DFT results

DFT (PBEsol) predicts that the Mo-Ir-Al compound MoIr5Al4 [P4/mmm, No. 123] has an elastic constant C33 of 322.4 GPa, an elastic constant C44 of 167.1 GPa, a Poisson's ratio (Hill average) of 0.281, a longitudinal speed of sound in a polycrystal of 5.577 km/s, a transverse speed of sound in a polycrystal of 3.079 km/s and an elastic Debye temperature of 428.1 K.
rVV10 gives ZrTi3S7Se [P3m1, No. 156] an elastic constant C33 of 44.98 GPa, an elastic constant C44 of 11.79 GPa and a Poisson's ratio (Hill average) of 0.237.
DFT (PBEsol) gives the cadmium mercury bismuth arsenide CdHg3Bi4As4 [P3m1, No. 156] an elastic constant C33 of 49.87 GPa, an elastic constant C44 of 18.80 GPa, a highest zone-centre vibration of the computed cell of 158.8 cm⁻¹, an energy of mixing from HgBiAs and CdBiAs in the P3m1 structure of 1.135 meV/atom, a Poisson's ratio (Hill average) of 0.326 and a longitudinal speed of sound in a polycrystal of 2.534 km/s.
DFT (PBEsol) predicts that the Zr-Pd-Ag compound ZrPdAg [P4/nmm, No. 129] has an elastic constant C33 of 181.1 GPa, an elastic constant C44 of 68.08 GPa, a Drude plasma energy (mean over directions) of 4.012 eV, a Drude plasma energy (in the basal plane) of 4.209 eV, a Drude plasma energy (along c) of 3.585 eV and a resistivity times mean free path, ρλ (mean over directions) of 14.17 10⁻¹⁶ Ω m².
DFT (PBEsol) predicts that TaMoN2 [P321] has an elastic constant C33 of 613.8 GPa, an elastic constant C44 of 132.8 GPa, a Poisson's ratio (Hill average) of 0.351, a longitudinal speed of sound in a polycrystal of 6.364 km/s, a transverse speed of sound in a polycrystal of 3.053 km/s and an elastic Debye temperature of 460.5 K.
DFT (LDA) predicts that Li2TeBr6 [R-3, No. 148] has an elastic constant C33 of 41.92 GPa, an elastic constant C44 of 13.96 GPa, a highest zone-centre vibration of the computed cell of 320.2 cm⁻¹ and a Poisson's ratio (Hill average) of 0.274.
DFT (PBEsol) gives the strontium tungsten molybdenum oxide Sr2WMoO8 [I-4, No. 82] an elastic constant C33 of 104.1 GPa, an elastic constant C44 of 32.62 GPa, a highest zone-centre vibration of the computed cell of 915.5 cm⁻¹, a Poisson's ratio (Hill average) of 0.299, a longitudinal speed of sound in a polycrystal of 4.542 km/s and a transverse speed of sound in a polycrystal of 2.433 km/s.
DFT (PBEsol) predicts that Mg3Sn3S2Se4 [P-3m1, No. 164] has an elastic constant C33 of 108.5 GPa, an elastic constant C44 of 41.23 GPa, a Poisson's ratio (Hill average) of 0.298, a longitudinal speed of sound in a polycrystal of 4.417 km/s, a transverse speed of sound in a polycrystal of 2.368 km/s and an elastic Debye temperature of 279.8 K.
DFT (PBEsol) gives the lead tin telluride Pb3SnTe4 [R-3m, No. 166] an elastic constant C33 of 66.31 GPa, an elastic constant C44 of 46.81 GPa, a Poisson's ratio (Hill average) of 0.242, a longitudinal speed of sound in a polycrystal of 3.241 km/s, a transverse speed of sound in a polycrystal of 1.892 km/s and an elastic Debye temperature of 195.1 K.
DFT (LDA) predicts that CsGeSbBr6 [P312, No. 149] has an elastic constant C33 of 7.14 GPa, an elastic constant C44 of 7.47 GPa, a Poisson's ratio (Hill average) of 0.367, a longitudinal speed of sound in a polycrystal of 1.771 km/s, a transverse speed of sound in a polycrystal of 0.811 km/s and an elastic Debye temperature of 81.19 K.
DFT (PBEsol) predicts that the Hf-Pt-Zn compound HfPt2Zn [P4/mmm, No. 123] has an elastic constant C33 of 298.4 GPa, an elastic constant C44 of 59.08 GPa, a Drude plasma energy (mean over directions) of 4.976 eV, a Drude plasma energy (in the basal plane) of 2.703 eV, a Drude plasma energy (along c) of 7.724 eV and a resistivity times mean free path, ρλ (mean over directions) of 11.89 10⁻¹⁶ Ω m².
DFT (PBEsol) predicts that Al2B4As3Sb3 [P3m1] has an elastic constant C33 of 218.1 GPa, an elastic constant C44 of 50.79 GPa, a Poisson's ratio (Hill average) of 0.224, a Vickers hardness (empirical estimate) of 9.460 GPa, a longitudinal speed of sound in a polycrystal of 5.891 km/s and a transverse speed of sound in a polycrystal of 3.514 km/s.
DFT (PBEsol) predicts that Sr2CN2F2 [P-3m1, No. 164] has an elastic constant C33 of 123.4 GPa, an elastic constant C44 of 7.99 GPa, a Poisson's ratio (Hill average) of 0.382, a longitudinal speed of sound in a polycrystal of 4.958 km/s, a transverse speed of sound in a polycrystal of 2.170 km/s and an elastic Debye temperature of 286.5 K.
hybrid DFT (HSE06) gives the Hf-Zr-Ga compound HfZrGa [P63/mmc, No. 194] an elastic constant C33 of 200.1 GPa, an elastic constant C44 of 70.85 GPa, a Poisson's ratio (Hill average) of 0.284, a longitudinal speed of sound in a polycrystal of 4.523 km/s, a transverse speed of sound in a polycrystal of 2.485 km/s and an elastic Debye temperature of 305.5 K.
DFT (PBEsol) gives LuScCu2O2Se2 [P4mm, No. 99] an elastic constant C33 of 129.0 GPa, an elastic constant C44 of 17.55 GPa, a Poisson's ratio (Hill average) of 0.343, a longitudinal speed of sound in a polycrystal of 4.397 km/s, a transverse speed of sound in a polycrystal of 2.151 km/s and an elastic Debye temperature of 292.3 K.
SG4 gives CsCuC2 [P4/mmm] an elastic constant C33 of 280.5 GPa, an elastic constant C44 of 0.89 GPa and a Poisson's ratio (Hill average) of 0.305.
DFT (PBEsol) predicts that HfZrCGe [P-6m2, No. 187] has an elastic constant C33 of 276.6 GPa, an elastic constant C44 of 113.6 GPa, a Poisson's ratio (Hill average) of 0.246, a longitudinal speed of sound in a polycrystal of 5.599 km/s, a transverse speed of sound in a polycrystal of 3.251 km/s and an elastic Debye temperature of 427.9 K.
rVV10 gives PdO2 [P-3m1] (remark: doubtful: it relaxed to a cell whose proportions differ from the given one's by over 8%) an elastic constant C33 of 54.16 GPa, an elastic constant C44 of 20.10 GPa and a Poisson's ratio (Hill average) of 0.251.
hybrid DFT (HSE06) predicts that the Ba-Ni-Pt compound Ba2NiPt2 [P-3m1, No. 164] has an elastic constant C33 of 28.68 GPa, an elastic constant C44 of 1.96 GPa, a highest zone-centre vibration of the computed cell of 213.4 cm⁻¹, an energy of mixing from Ba2Ni3 and Ba2Pt3 in the P-3m1 structure of -42.37 meV/atom and a Poisson's ratio (Hill average) of 0.300.
hybrid DFT (HSE06) gives Mg2Zn4Se5Te [P3, No. 143] an elastic constant C33 of 95.85 GPa, an elastic constant C44 of 19.26 GPa, a highest zone-centre vibration of the computed cell of 285.5 cm⁻¹, a Poisson's ratio (Hill average) of 0.318, a longitudinal speed of sound in a polycrystal of 4.297 km/s and a transverse speed of sound in a polycrystal of 2.220 km/s.
DFT (PBEsol) gives the Hf-Zn-Ga compound Hf4ZnGa [I422, No. 97] an elastic constant C33 of 155.0 GPa, an elastic constant C44 of 64.85 GPa, a Drude plasma energy (mean over directions) of 3.362 eV, a Drude plasma energy (in the basal plane) of 2.293 eV, a Drude plasma energy (along c) of 4.837 eV and a resistivity times mean free path, ρλ (mean over directions) of 16.49 10⁻¹⁶ Ω m².
DFT (PBEsol) predicts that Ba3P2O2S6 [P-3m1] has an elastic constant C33 of 103.5 GPa, an elastic constant C44 of 20.05 GPa, a Poisson's ratio (Hill average) of 0.322, a longitudinal speed of sound in a polycrystal of 3.817 km/s, a transverse speed of sound in a polycrystal of 1.956 km/s and an elastic Debye temperature of 227.5 K.
DFT (PBEsol) gives SrSnP2O8 [P-3, No. 147] an elastic constant C33 of 82.13 GPa, an elastic constant C44 of 32.14 GPa, a Poisson's ratio (Hill average) of 0.231, a longitudinal speed of sound in a polycrystal of 4.754 km/s, a transverse speed of sound in a polycrystal of 2.811 km/s and an elastic Debye temperature of 397.0 K.
DFT (PBEsol) predicts that YLuV2O8 [I-4m2] has an elastic constant C33 of 317.6 GPa, an elastic constant C44 of 46.45 GPa, a Poisson's ratio (Hill average) of 0.334, a longitudinal speed of sound in a polycrystal of 6.337 km/s, a transverse speed of sound in a polycrystal of 3.161 km/s and an elastic Debye temperature of 450.4 K.